| formula | case | functional | remark | result |
|---|---|---|---|---|
| amorphous form of InGaZnO₄ | pristine | LAK ΔSCF on r2SCAN geometries | such values missed their lab check; a learned potential made the glass | change in the mean binding-energy difference O 1s less Ga 2p (relative to crystalline β-Ga2O3, mean over 8 quenched samples) -0.24 eV; change in the mean binding-energy difference O 1s less Ga 2p (relative to crystalline β-Ga2O3, lowest of 8 quenched samples) -0.43 eV; change in the mean binding-energy difference O 1s less Ga 2p (relative to crystalline β-Ga2O3, highest of 8 quenched samples) -0.14 eV; 1σ dispersion over 8 quenched configurations of the change in the site-averaged BE difference, O 1s minus Ga 2p 0.09 eV; change in the mean binding-energy difference O 1s less In 3d (relative to crystalline In2O3, mean over 8 quenched samples) 0.14 eV; change in the mean binding-energy difference O 1s less In 3d (relative to crystalline In2O3, lowest of 8 quenched samples) -0.01 eV |
| amorphous In-Ga-Zn-O (In:Ga:Zn = 5:1:6) | pristine | HSE06 ΔSCF on r2SCAN geometries | such values missed their lab check; a learned potential made the glass | change in the mean binding-energy difference O 1s less Ga 2p (relative to crystalline β-Ga2O3, mean over 4 quenched samples) -0.44 eV; change in the mean binding-energy difference O 1s less Ga 2p (relative to crystalline β-Ga2O3, lowest of 4 quenched samples) -0.54 eV; change in the mean binding-energy difference O 1s less Ga 2p (relative to crystalline β-Ga2O3, highest of 4 quenched samples) -0.26 eV; 1σ dispersion over 4 quenched configurations of the change in the site-averaged BE difference, O 1s minus Ga 2p 0.12 eV; change in the mean binding-energy difference O 1s less In 3d (relative to crystalline In2O3, mean over 4 quenched samples) -0.07 eV; change in the mean binding-energy difference O 1s less In 3d (relative to crystalline In2O3, lowest of 4 quenched samples) -0.09 eV |
| amorphous In-Ga-Zn oxide (In:Ga:Zn = 1:3:2) | defect-free | r2SCAN ΔSCF | such values missed their lab check; a learned potential made the glass | change in the mean binding-energy difference O 1s less Ga 2p (relative to crystalline β-Ga2O3, mean over 6 quenched samples) -0.19 eV; change in the mean binding-energy difference O 1s less Ga 2p (relative to crystalline β-Ga2O3, lowest of 6 quenched samples) -0.27 eV; change in the mean binding-energy difference O 1s less Ga 2p (relative to crystalline β-Ga2O3, highest of 6 quenched samples) -0.10 eV; 1σ dispersion over 6 quenched configurations of the change in the site-averaged BE difference, O 1s minus Ga 2p 0.07 eV; change in the mean binding-energy difference O 1s less In 3d (relative to crystalline In2O3, mean over 6 quenched samples) 0.23 eV; change in the mean binding-energy difference O 1s less In 3d (relative to crystalline In2O3, lowest of 6 quenched samples) 0.05 eV |